{"formula": "Bi₄Rh₆Ca", "sg": "P6̄m2, No. 187", "xc": "r²SCAN", "resistivity times mean free path along worst axis [×10⁻¹⁶ Ω m²]": 24.2}
{"formula": "Ti3Pt7", "sg": "C2/m", "xc": "r²SCAN", "resistivity times mean free path along worst axis [×10⁻¹⁶ Ω m²]": 67.6}
{"formula": "Ni₂Sc₅Ge", "sg": "I4/mcm, No. 140", "xc": "r²SCAN", "resistivity times mean free path along worst axis [×10⁻¹⁶ Ω m²]": 25.4}
{"formula": "InHf4N2S", "sg": "P-6m2", "xc": "r²SCAN", "resistivity times mean free path along worst axis [×10⁻¹⁶ Ω m²]": 38.8}
{"formula": "CrMoTa₆", "sg": "I4/mmm, No. 139", "xc": "r²SCAN", "resistivity times mean free path along worst axis [×10⁻¹⁶ Ω m²]": 11.1, "spin polarisation of current [%]": -2}
{"formula": "MoPd4Pt3", "sg": "Pmmn", "xc": "r²SCAN", "resistivity times mean free path along worst axis [×10⁻¹⁶ Ω m²]": 16.3}
{"formula": "Pd₂CoHf", "sg": "P4/mmm, No. 123", "xc": "r²SCAN", "resistivity times mean free path along worst axis [×10⁻¹⁶ Ω m²]": 59.8}
{"formula": "GaHf₂", "sg": "I4/mcm, No. 140", "xc": "r²SCAN", "resistivity times mean free path along worst axis [×10⁻¹⁶ Ω m²]": 15.5}